[r2SCAN with semicore states] amorphous Ga-Zn mixed oxide with a molar Ga-to-Zn ratio of 2:1, O atom (bonded to 2 Ga and 1 Zn at 1.81 to 2.00 Å), defect-free, quenched sample 2 (remark: such values missed their lab check; a learned potential made the glass; the sign means little, as η is near 1): C_Q (e²qQ/h) of ¹⁷O = -3.37 MHz
[DFT-r2SCAN] amorphous oxide with a metal composition of In:Ga:Zn = 2:1:1, O atom (bonded to 3 In and 1 Ga; 3.42 Å from the defect) at an O vacancy (charge 0; the missing O was bonded to 3 In; nearest metals In at 1.7 Å, In at 1.9 Å, In at 2.3 Å, In at 3.1 Å and Ga at 3.3 Å) (remark: such values missed their lab check; a learned potential made the glass): C_Q (e²qQ/h) of ¹⁷O = -1.47 MHz, quadrupolar asymmetry = 0.58
[RPBE//rev-vdW-DF2] reaction Ir(EtCp)(cod)* → Ir(cyclo[C(CHCH3)CHCHCHCH])(cod)* + H* on Ir(111) precovered with 0.6 (EtCp) per nm², 1.61 nm² cell, cod: 1,5-cyclooctadiene (remark: the reactant is unbound in this method, so this means little): transition-state energy relative to the adsorbed reactant = 0.97 eV
[transition-state theory on optB88-vdW//r2SCAN+rVV10] bare TiN(100) slab, reaction MoCp2H2 → MoH2(C5H5)* + C5H5* (MoCp2H2 = bis(cyclopentadienyl)dihydridomolybdenum) at a full inhibitor layer of butanethiol (bound by BuSH → C4H9S* + ½ H2; 5.6 per nm²), 1.78 nm² cell, gas at 10 Pa (remark: not checked against measurements; from a constrained structure, not a true saddle; the final products' energy is unknown; the inhibitors move aside, over an unknown barrier; the reference layer relaxed to a lower form; with estimated vibrations): log10 of the site-normalised net rate (s⁻¹) at 150 °C, parallel reactions not considered = -89.9, log10 of the site-normalised net rate (s⁻¹) at 250 °C, parallel reactions not considered = -72.9, log10 of the site-normalised net rate (s⁻¹) at 350 °C, parallel reactions not considered = -61.3
[HSE06 ΔSCF on r2SCAN geometries] InGaZnO4 in a low-density amorphous state at 4.75 g/cm³, In atom (with a share of the trapped electrons; neighbours O at 2.16, 2.16, 2.32 and 2.52 Å; nearest metal Ga at 2.70 Å; 1.8 Å from the defect) at an O vacancy (charge 0; the missing O was bonded to 2 In and 1 Ga; nearest metals Ga at 1.6 Å, In at 1.8 Å, In at 2.4 Å, Ga at 3.4 Å and In at 3.6 Å) (remark: not checked against measurements; a learned potential made the glass): In 3d binding energy relative to the average for indium in the defect-free film = 0.11 eV
[ωB97M-V/SMD//B3LYP-D4] transition state in the aqueous oxidation of the Ge-Ge bond of Ge(SiH3)2(OH)-GeH3 (a cluster model of SiGe) by H2O2, 3 further explicit waters, etchant at 1 mol/L, one-step oxidation; at this point: 2 Ge-O bonds form, Ge-Ge breaks, O-O breaks and 2 H transfers (remark: probably too high, as this functional overestimates saddles with a long O-O bond): Ge–Ge(leaving group) Wiberg bond index = 0.63, intrinsic atomic orbital (IAO) charge on the Ge center = 0.48 e, intrinsic atomic orbital (IAO) charge of the departing germanium = 0.35 e, Ge-O Wiberg bond order (forming bond) = 0.26
[r2SCAN-D4//PBE0-D3(BJ)] gas-phase reaction [ScBr3]2 → 2 ScBr3 (remark: not checked against measurements): dissociation enthalpy at 298 K = 186.5 kJ/mol
[ωB97M(2)//PBE0-D3(BJ)] the gas-phase reaction GeBr4 + NH3 → GeBr3(NH2) + HBr (remark: not checked against measurements; the barrier from the reactants' complex may be much higher): Δ‡H (one step, 298 K, from separated reactants) = 67.4 kJ/mol